Computed values

| Compound | Symmetry | Method | Result |
|---|---|---|---|
| Ga2 Ir1 Rh1 | Fm-3m | r2SCAN | volumetric mass density 13.16 g/cm3; energy relative to the most stable decomposition products -1 meV per atom; atomisation energy per atom 5.15 eV atom⁻¹; electronic DOS g(EF) 0.39 per eV per atom |
| K1 Ni5 S2 Tl1 | P4/mmm | PBE | volumetric mass density 6.83 g/cm3; energy relative to the most stable decomposition products 138 meV per atom; atomisation energy per atom 3.87 eV atom⁻¹; electronic DOS g(EF) 1.06 per eV per atom |
| B2 Ba1 Os2 | I4/mmm | r2SCAN | volumetric mass density 9.73 g/cm3; atomisation energy per atom 6.40 eV atom⁻¹; electronic DOS g(EF) 0.721 per eV per atom |
| Ga1 Se2 Y1 | R-3m | r2SCAN+rVV10 | volumetric mass density 5.05 g/cm3; energy relative to the most stable decomposition products 130 meV per atom; atomisation energy per atom 4.60 eV atom⁻¹ |
| Al3 Pd2 Th1 | P6/mmm | r2SCAN+rVV10 | volumetric mass density 8.09 g/cm3; energy relative to the most stable decomposition products -99 meV per atom; atomisation energy per atom 5.31 eV atom⁻¹; electronic DOS g(EF) 0.32 per eV per atom |
| LaZn3P3 | P63/mmc | r2SCAN+rVV10 | volumetric mass density 5.02 g/cm3; energy relative to the most stable decomposition products 15 meV per atom; atomisation energy per atom 3.59 eV atom⁻¹ |
| Ca1 Ge3 Th1 | P-4m2 | r2SCAN | volumetric mass density 6.84 g/cm3; atomisation energy per atom 4.61 eV atom⁻¹; electronic DOS g(EF) 0.388 per eV per atom |
| Br2 Mg1 Ra3 S3 | P63/mcm | r2SCAN | volumetric mass density 5.93 g/cm3; energy relative to the most stable decomposition products 81 meV per atom; atomisation energy per atom 4.10 eV atom⁻¹ |